First-principles data

Formula, Symmetry, Functional, Remark, Result
La2CuS4, P21/c, HSE06, -, theoretical band gap 2.49 eV
Bi2Cs2InRb, "Ibam, orthorhombic", r2SCAN+rVV10, -, effective hole mass parallel to a 0.73 m0; c-axis hole effective mass 1.2 m0; hole mass along the b-axis 3.4 m0
GaRhSc, "P-62m, hexagonal", r2SCAN, -, Ga 4p electron count per atom (filled states) 2.2; Ga 4p-band center vs. E_F (occupied states) -2.96 eV
Cr2N, "P-31m, trigonal", r2SCAN, -, plasma energy 2.27 eV; RMS Fermi velocity 2.21 ×10⁵ m/s; ρ_0 × λ 23.0 ×10⁻¹⁶ Ω m²; smallest principal plasma frequency 2.11 eV; plasma frequency along the direction where it is highest 2.56 eV; ρλ product along the best axis 18.3 ×10⁻¹⁶ Ω m²
rhombohedral Bi2Te3, -, r2SCAN+rVV10, -, centroid of the occupied Te 5p PDOS (E_VBM = 0) -2.27 eV
F9O3V4, "P1, triclinic", r2SCAN+U, -, VBM offset between the two spin channels 2.27 eV; energy of the other spin channel's band edge above the conduction band minimum 0.89 eV
CaCr2O8Sr, "I-4m2, tetragonal", r2SCAN, -, electron effective mass in the ab plane 1.6 m0; electron effective mass along the c axis 1.5 m0
Cs3Rb2CuSb2, R-3m, r2SCAN+rVV10, -, E_above_hull 38 meV atom⁻¹; E_coh per atom 2.19 eV atom⁻¹; ρ 4.35 g/cm³; E_form (SOC) -0.477 eV atom⁻¹
CFe2GaY, "Cmcm, orthorhombic", r2SCAN, -, cell volume per atom 14.3 Å^3/atom
BaCu2Zn5, "Immm, orthorhombic", r2SCAN, -, reflectance at 450 nm 70 %; reflectance at 550 nm 76 %; reflectance at 633 nm 76 %; reflectance at 650 nm 76 %
CaPdSr2, "Cmcm, orthorhombic", r2SCAN, -, Sr-4d N(E_F) per eV per Sr atom 0.55; Ca-3d N(E_F) per eV per Ca atom 0.30; Pd-4d N(E_F) per eV per Pd atom 0.054
Li3PaPu2Te6, "C2/m, monoclinic", r2SCAN+rVV10, -, mean Bader charge on lithium atoms 0.91 e; mean Bader charge on protactinium atoms 1.87 e; mean Bader charge on plutonium atoms 1.50 e; mean Bader charge on tellurium atoms -1.27 e
AmO6OsRa2, "Fm-3m, cubic", HSE06, -, theoretical band gap 1.26 eV
Br8La2Ra, "C2/m, monoclinic", HSE06, -, theoretical band gap 4.55 eV
Mn2CrGe, F-43m, r2SCAN, -, Ge 4p electron count per atom (filled states) 3.6; Ge 4p-band center vs. E_F (occupied states) -4.01 eV
K2H2P2O6·H2O, "P21/c, monoclinic", r2SCAN, -, r²SCAN energy gap without spin-orbit interaction 5.74 eV
Al5La2O24Sr6Ta3, "R-3m, rhombohedral", r2SCAN shifted to the HSE06 gap, -, "E_onset (direct absorption, α = 1/μm) 5.43 eV; theoretical absorption onset relative to the band gap 0.39 eV; E_onset (direct absorption, α = 10/μm) 5.91 eV; direct contribution to the absorption coefficient at 589 nm 0.00 per μm; photovoltaic efficiency limit of a 0.5 μm film from direct optical transitions 0.0 %"
Ba4I4Si, "C2/m, monoclinic", r2SCAN+rVV10, -, electron effective mass along b 0.32 m0; effective electron mass at 20° to the a direction 0.43 m0; electron effective mass along a direction 20° from the reciprocal axis c* 1.2 m0
Mo4Nb2W3, "P-3m1, trigonal", r2SCAN, -, cell volume per atom 16.2 Å^3/atom
AlLaNNi, "P4/nmm, tetragonal", r2SCAN, -, electronic density of states at the Fermi level N(E_F) 0.37 per eV per atom
LaAu(CO3)2, C2/c, r2SCAN, -, elastic stiffness C46 -0.5 GPa
Mg7Y, "Fm-3m, cubic", r2SCAN, -, mean Bader charge on yttrium atoms 0.23 e; mean Bader charge on magnesium atoms -0.03 e
LaPdCuGa2, I-4m2, r2SCAN, -, plasma energy 4.75 eV; RMS Fermi velocity 4.29 ×10⁵ m/s; ρ_0 × λ 10.9 ×10⁻¹⁶ Ω m²; smallest principal plasma frequency 4.57 eV; plasma frequency along the direction where it is highest 5.11 eV; ρλ product along the best axis 10.8 ×10⁻¹⁶ Ω m²
Mg2Rh5SbSi2, "P4/mbm, tetragonal", r2SCAN, -, shear modulus of elasticity 76.0 GPa; Young's modulus E 198 GPa; Poisson ratio (ν) 0.30; ρ 8.04 g/cm³; bulk modulus 163 GPa; universal anisotropy index A^U 0.11
AgIn2Sc3, "P4/mmm, tetragonal", r2SCAN, "metallic, and in good metals electrons carry most of the heat", B/G ratio 2.26; longitudinal wave velocity 4.49 km s⁻¹; S-wave velocity V_S 2.37 km s⁻¹; v_m 2.65 km s⁻¹; Debye temperature θ_D 283 K; minimal lattice thermal conductivity (k_min) 0.66 W/m-K
La5CoAg, C2/c, r2SCAN, -, La 5d electron count per atom (filled states) 2.4; La 5d-band center vs. E_F (occupied states) -1.26 eV; La 4f electron count per atom (filled states) 0.2; La 4f-band center vs. E_F (occupied states) -1.19 eV; Co 3d electron count per atom (filled states) 7.9; Co 3d-band center vs. E_F (occupied states) -1.92 eV
C28H36N2, "P-1, triclinic", HSE06, -, theoretical lowest direct bandgap 5.26 eV; theoretical SOC-corrected band gap 5.23 eV
InLa2Rh, "Cmcm, orthorhombic", r2SCAN, -, electronic density of states at the Fermi level N(E_F) 0.70 per eV per atom
Br6MnPb2, "C2/m, monoclinic", r2SCAN+U+rVV10, -, cell volume per atom 29.8 Å^3/atom
CeH2PbRh, "P63/mmc, hexagonal", r2SCAN, -, 400–700 nm absorption cross section per volume of a sphere in water in the small-particle limit 14 μm²/μm³; 700–1350 nm absorption cross section per volume of a sphere in water in the small-particle limit 10 μm²/μm³
MoCrFe4, F-43m, r2SCAN, -, imaginary part of the dielectric constant due to interband transitions at 0.5 eV 59; imaginary part of the dielectric constant due to interband transitions at 0.75 eV 40; imaginary part of the dielectric constant due to interband transitions at 1 eV 46; imaginary part of the dielectric constant due to interband transitions at 1.25 eV 45; imaginary part of the dielectric constant due to interband transitions at 1.5 eV 46; imaginary part of the dielectric constant due to interband transitions at 2 eV 39
CrF6FeRb, "C2, monoclinic", r2SCAN+U, -, m_e* (11° from a*) 16 m0; electron effective mass along b 20 m0; effective mass of electrons at an angle of 11° to the crystallographic c axis 23 m0